Simulation summary

When Ta₃Nb₃AsP₅ [Cm, #8] is calculated with r²SCAN, the energy of mixing ΔE_mix (reference states: TaNbP₂ and TaNbAs₂, both in space group Cm) is 5.895 meV/atom.
We ran LAK on ordered Ta₀.₅Nb₀.₅As₀.₅P₀.₅ [Cm, #8] (remark: doubtful: it includes the strain energy of another functional's geometry) and found that its energy of mixing ΔE_mix (reference states: TaNbP₂ and TaNbAs₂, both in space group Cm) is 9.639 meV/atom.